Computed values

Ti2Cu5Ni5 [Pmmm] (1 + 1 superlattice) was studied in r2SCAN meta-GGA, where its ΔH$_f$ equals -0.1 eV atom⁻¹.